Formula & Symmetry & Case & Theory & Remark & Effective mass of electrons [m_e] \\
\hline
Rb4NaH5 & R-3m & - & vdW-DF2 & doubtful & 0.50 \\
C$_{40}$H$_{24}$S$_{2}$ & P$\bar{1}$, no. 2 & at 3 GPa & SCC-DFTB+LJ (tight binding) & - & 2.36 \\
chalcopyrite MgSiN2 & I-42d & -2.4% biaxial strain in the (001) plane & LAK & - & 0.42 \\
Rb$_{4}$KNaLi$_{2}$Te$_{4}$ & I$\bar{4}$2m, no. 121 & - & optB86b-vdW & - & 0.24 \\
CsHBr2 & I4/mcm & - & r²SCAN & - & 0.38 \\
Pb2Li2STeF2 & P4mm & - & r²SCAN+rVV10 & - & 0.30 \\
OCl$_{2}$ & I4$_{1}$/amd, no. 141 & at 2 GPa & vdW-DF2 & - & 0.38 \\
C$_{10}$H$_{4}$O$_{2}$S$_{4}$ & P$\bar{1}$, no. 2 & - & r²SCAN+D3(BJ) & doubtful & 2.56 \\
LiAgCrO4 & I-4 & - & PBEsol & - & 1.68 \\
PbCd$_{3}$SeTe$_{3}$ & Pmm2, no. 25 & +1% biaxial strain in the (001) plane & r²SCAN & - & 0.27 \\
GeSb2Te4 & - & sheet, +2% uniaxial strain along a shortest lattice vector & PBEsol & doubtful: the gap is so narrow that the bands may be inverted & 0.10 \\
Na$_{2}$YSbO$_{4}$ & P2/m, no. 10 & - & HSE06 & - & 0.45 \\
C$_{7}$H$_{4}$BrNO & P2$_{1}$, no. 4 & - & MS1 & doubtful & 5.59 \\
beta-oxygen & R$\bar{3}$m, no. 166 & - & r²SCAN+D3(BJ) & doubtful & 3.44 \\
MgLa2ZrO6 & R-3 & - & r²SCAN+rVV10 & - & 1.99 \\
CsRbOsO$_{4}$ & I$\bar{4}$, no. 82 & - & SCAN+rVV10 & - & 3.17 \\